Simulation summary

We ran r²SCAN on O-deficient site (V_O) with added H close to the a-ZrO2/a-Al2O3 interface (d_int = 5.2 Å (in a-Al2O3, from interface #1)) (remark: one site in one model; a metastable level in HSE06; the glass itself may hold the carrier; the passivant doesn't stay bonded at the defect; a nearby site is lower; a lower state of another sort isn't counted; includes a wider rearrangement of the stack; its depth differs with its charge; the same calculation in HSE06 missed its lab check) and found that its thermodynamic charge-state transition energy (+3/+2) measured from the valence band top of amorphous ZrO2 is 3.80 eV.
When a complex of substitutional gold and substitutional selenium in diamond cubic Si (charge +1, spin 1, about C3v symmetry, nucleus: Si with 4 Si at 2.35 to 2.36 Å, 7.71 Å from the atom with the most spin, mean of 6 alike) is calculated with PBEsol on HSE06 geometries (remark: the ground state is unsure), the atomic spin population (Voronoi partitioning) is 0.017 electrons.